Within HISS, Al on In's site with added H near the interface of amorphous HfO2 on amorphous In2O3 (3.0 Å into the amorphous In2O3 from interface 1) (remark: one site in one model; a metastable level in HSE06; the glass itself may hold the carrier; the same calculation in HSE06 missed its lab check) is found to have a trap energy E$_{T}$ − E$_{V}$ for the +3/+2 transition, with respect to the a-In$_{2}$O$_{3}$ valence band of 2.69 eV.